Compound	Symmetry	Case	Theory	Remark	Result
InTlSrBaI6	R3, rhombohedral	-	PBEsol	-	elastic tensor component C33 14.56 GPa; elastic tensor component C44 4.08 GPa; highest Γ-point phonon frequency of the simulation cell 117.1 1/cm; mixing enthalpy with respect to R3 BaSrTl2I6 and R3 BaSrIn2I6 0.168 meV per atom; Poisson's ratio (Voigt–Reuss–Hill average) 0.412; polycrystalline longitudinal sound velocity 2.003 km/s
CuDyAs2	P4/nmm, tetragonal	(100) facet, 3.9 Å film	BEEF-vdW	doubtful: it includes the strain energy of another functional's geometry	γ_surf 0.9 J m-2
ordered ScTe0.5Se0.5	P-6m2, hexagonal	neutral Sc vacancy defect (Vac_Sc), 36-atom cell, from the pure elements	PET-OMAD-S (machine-learned potential)	-	E_form 1.1 eV
NbZr2HfN4	P4/mmm, tetragonal	(110) facet, 9.0 Å film	HSE06	-	electronic DOS in a window of about ±0.2 eV centered on the Fermi energy 0.251 states/eV per atom